First-principles data

Q: What does DFT (PBEsol) give for LuNi5 in P6/mmm (+2.4% equibiaxial strain in (11-20), other strain components zero)?
A: The magnetic moment is 0.2 μ_B/atom.

Task: estimate the HSEsol result for a freestanding sheet of SbVSe4.
Answer: magnetic moment 0.3 μ_B/atom

Q: What does DFT (PBEsol) give for MnRu3 in Pmmm?
A: The magnetic moment is 0.4 μ_B/atom.

Task: estimate the DFT-LDA result for CuFeI4 in Cm (-4.5% biaxial strain in the (001) plane).
Answer: magnetic moment 0.7 μ_B/atom

Q: What does DFT (PBE) give for HfCoSi in F-43m?
A: The magnetic moment is 0.3 μ_B/atom.

Task: estimate the LDA (VWN) result for CoNi2Cu3 in Pmmm (uniaxial strain ∥ [010]: -3%).
Answer: magnetic moment 0.4 μ_B/atom

Q: What does hybrid DFT (HSE06) give for CeOCl in P4/nmm?
A: The magnetic moment is 0.3 μ_B/atom.

Task: estimate the DFT (PBE) result for FePt2Ni2 in Imm2.
Answer: magnetic moment 1.0 μ_B/atom

Q: What does DFT (PBE) give for NaBiRu2O6 in R3?
A: The magnetic moment is 0.4 μ_B/atom.

Task: estimate the WC result for FeSb in P63/mmc (ferromagnetic (0001) sheets with alternating magnetization).
Answer: magnetic moment 0.0 μ_B/atom

Q: What does WC give for Tb2BiO2 in I4/mmm (+3% biaxial strain in the (100) plane)?
A: The magnetic moment is 2.4 μ_B/atom.

Task: estimate the revTPSS result for Na4FeO3 in Cc.
Answer: magnetic moment 0.5 μ_B/atom

Task: estimate the DFT (PBEsol) result for Mn3Ga in Pm-3n (remark: not the ground state; doubtful).
Answer: magnetic moment 0.3 μ_B/atom
In the lab, Mn3Ga (tetragonal D0_22, I4/mmm) shows a saturation moment per atom of 0.25 μB (approximate value).

Task: estimate the DFT (PBE) result for MnNi2Ge2 in Cmcm.
Answer: magnetic moment 0.7 μ_B/atom

Q: What does DFT (PBE) give for AlCoPtNi in Pmmm (uniaxial strain ∥ [001]: +1%)?
A: The magnetic moment is 0.5 μ_B/atom.

Q: What does DFT (r2SCAN) give for Ag2Co3 in R-3m?
A: The magnetic moment is 1.1 μ_B/atom.